Simulation summary

| Formula | Symmetry | Theory | Volume [Å3/atom] |
|---|---|---|---|
| La$_{2}$(Te$_{2}$O$_{4}$)(SO$_{4}$)$_{2}$ | #2 | r2SCAN+rVV10 | 14.6 |
| CoRhIn$_{2}$ | #225 | DFT (r2SCAN) | 16.1 |
| BaLa$_{5}$Ga$_{3}$ | #139 | DFT (r2SCAN) | 33.2 |
| Mn$_{2}$CoAl$_{3}$ | #12 | DFT (r2SCAN) | 13.0 |
| CuCoAuSe$_{3}$ | #160 | r2SCAN+rVV10 | 19.4 |
| Bi2PdHfSe6 | P-1 | r2SCAN+rVV10 | 27.2 |
| TaNb$_{3}$Be$_{4}$B$_{4}$ | #187 | DFT (r2SCAN) | 10.0 |
| BiMg$_{2}$Se$_{3}$F | #148 | r2SCAN+rVV10 | 21.7 |